Simulation summary

## ordered Cs<sub>0.5</sub>Rb<sub>0.5</sub>Na<sub>2</sub>Ag<sub>3</sub>P<sub>2</sub> in P2/m
MS-PBEl results
remark: doubtful: it includes the strain energy of another functional's geometry
energy of mixing ΔE<sub>mix</sub> (reference states: RbNa<sub>2</sub>Ag<sub>3</sub>P<sub>2</sub> and CsNa<sub>2</sub>Ag<sub>3</sub>P<sub>2</sub>, both in space group R-3m): 1.151 meV atom⁻¹